Compound & System & Method & Remark & Most stable defect charge state with the Fermi energy at the amorphous InGaZn$_{4}$O$_{7}$ valence-band edge [e] & q at E$_{F}$ = E$_{CBM}$ of amorphous InGaZn$_{4}$O$_{7}$ [e] \\
\hline
N_O near the a-Al$_{2}$O$_{3}$/a-InGaZn$_{4}$O$_{7}$ interface & 0.3 Å from interface 1 on the amorphous Al$_{2}$O$_{3}$ side & HISS & one site in one model; shallow levels aren't counted; includes a wider rearrangement of the stack; a more oxidized form may be more stable; a charge that is stable in HSE06 wasn't tried in r2SCAN & 5 & -1 \\
interstitial O near the a-HfO$_{2}$/a-InGaZn$_{4}$O$_{7}$ interface & in InGaZn$_{4}$O$_{7}$ (amorphous), d = 5.1 Å from interface 2, bonded neighbours 2 Ga + 2 Zn and 2 Ga + 2 Zn in charge states 0 and -2, respectively & HISS & one site in one model; shallow levels aren't counted; the defect moves or rebonds away from this site & 0.00 & -2 \\